DFT results

crystal; symmetry; case; functional; remark; result
Mo5CoPd3Pt; Pmm2, no. 25; keeping the Cu5CoPd3Pt lattice; DFT-HSE06; -; "density of states within about 0.2 eV of the Fermi level 0.584 states/eV per atom; spin polarisation near the Fermi level 4.99 %; largest spin moment on one atom 1.857 μB"
Hf2VIn; P4/mmm, no. 123; -; DFT-PBEsol; -; "density of states within about 0.2 eV of the Fermi level 1.064 states/eV per atom; mean Fermi velocity 2.812 10⁵ m/s"
AgBi2; P-3m1, no. 164; keeping the HgBi2 lattice; mBEEF; -; density of states within about 0.2 eV of the Fermi level 0.505 states/eV per atom
Ge6SiC; P3m1, no. 156; -; DFT-PBEsol; -; density of states within about 0.2 eV of the Fermi level 0.098 states/eV per atom
YLu2Hg3; P4/mmm, no. 123; -; DFT (LDA); -; density of states within about 0.2 eV of the Fermi level 0.902 states/eV per atom
Ti2InN MAX phase; -; -; TPSS; -; density of states within about 0.2 eV of the Fermi level 0.550 states/eV per atom
Hf6RuGa2; P-62m, no. 189; at 8 GPa; vdW-DF2; -; density of states within about 0.2 eV of the Fermi level 0.911 states/eV per atom
Nb2Ni2Zn3; C2/m, no. 12; -; WC; -; density of states within about 0.2 eV of the Fermi level 0.657 states/eV per atom
Nb2N (niobium subnitride); I41/amd, no. 141; -; MS-PBEl; -; density of states within about 0.2 eV of the Fermi level 0.487 states/eV per atom
ZrTi3Bi2P2; P3m1, no. 156; -; DFT-HSE06; -; density of states within about 0.2 eV of the Fermi level 0.275 states/eV per atom
Cu2Al3; P-3m1, no. 164; +2.4% uniaxial deformation along [1-100]; MGGAC; -; density of states within about 0.2 eV of the Fermi level 0.219 states/eV per atom
Ge3SSe3Te2; P3m1, no. 156; -; N12-SX; -; density of states within about 0.2 eV of the Fermi level 0.348 states/eV per atom
YRh2B2C; I4/mmm, no. 139; -; TM; -; density of states within about 0.2 eV of the Fermi level 0.335 states/eV per atom
gamma-Cu3Sn; Fm-3m, no. 225; at 8 GPa; AM05; -; "density of states within about 0.2 eV of the Fermi level 0.200 states/eV per atom; mean Fermi velocity 12.81 10⁵ m/s"
Ba4Mg3Al; P4/mmm, no. 123; -; DFT-r2SCAN; -; "density of states within about 0.2 eV of the Fermi level 0.813 states/eV per atom; shear modulus (Hill average) 12.44 GPa; Young's modulus (Hill average) 30.42 GPa; elastic constant C11 27.44 GPa; elastic constant C12 13.11 GPa; elastic constant C13 14.45 GPa"
MgMoIr2; P4/mmm; -; DFT-r2SCAN; -; "density of states within about 0.2 eV of the Fermi level 0.542 states/eV per atom; mean Fermi velocity 6.174 10⁵ m/s"
SnSiTe3; P-31m, no. 162; under biaxial strain of -1.5% in the (0001) plane; rev-vdW-DF2; -; "density of states within about 0.2 eV of the Fermi level 0.389 states/eV per atom; energy relative to the unstrained cell 3.012 meV/atom; mean in-plane stress, positive in tension -1.025 GPa"
Re5Ga; Cmmm, no. 65; -; AM05; -; density of states within about 0.2 eV of the Fermi level 0.952 states/eV per atom
Ba4CoAu; C2/m, no. 12; keeping the Ba4PtAu lattice; DFT (LDA); doubtful: the average over energy may be far from the value at the Fermi level itself, and can even change the other way; density of states within about 0.2 eV of the Fermi level 0.644 states/eV per atom
HfVMo2N2; Amm2, no. 38; -; DFT-PBEsol; -; density of states within about 0.2 eV of the Fermi level 0.693 states/eV per atom
Sc3Ni2Ag; P4/mmm, no. 123; under biaxial strain of +2.4% in the (100) plane; DFT-r2SCAN; -; "density of states within about 0.2 eV of the Fermi level 0.701 states/eV per atom; energy relative to the unstrained cell 7.995 meV/atom; mean in-plane stress, positive in tension 3.179 GPa"
V5Cr3; P4/mmm, no. 123; +2% uniaxial deformation along [110]; DFT (LDA); -; density of states within about 0.2 eV of the Fermi level 1.107 states/eV per atom
Ta5Rh; Cmmm, no. 65; -; WC; -; density of states within about 0.2 eV of the Fermi level 0.742 states/eV per atom
Pd2Al; I4/mcm; -; DFT-HSE06; -; density of states within about 0.2 eV of the Fermi level 0.281 states/eV per atom